DFT results

Task: estimate the vdW-DF2 result for V2Cu3Au in Pm (remark: doubtful: it includes the strain energy of another functional's geometry).
Answer: energy relative to the composition-weighted average of VAu2 and VCu2 in their Cmcm forms 17.68 meV atom⁻¹